r2SCAN meta-GGA predicts that FeTiV$_4$ (C2/m) has a mean Bader charge on titanium atoms of 0.99 e, a mean Bader charge on vanadium atoms of 0.07 e and a mean Bader charge on iron atoms of -1.28 e.